Calculated properties

r2SCAN meta-GGA gives LiLuZnAs$_{2}$ (P3m1, #156) an E$_{form}$ of -1.01 eV per atom. r²SCAN+rVV10 predicts that K3Na2Se4I (R-3m) has an E$_{form}$ of -1.16 eV per atom. r2SCAN meta-GGA predicts that CsAgHfF6 (P3m1) has an E$_{form}$ of -3.19 eV per atom. r2SCAN meta-GGA gives LaPd$_{3}$Pt$_{2}$ (Amm2, #38) an E$_{form}$ of -0.70 eV per atom.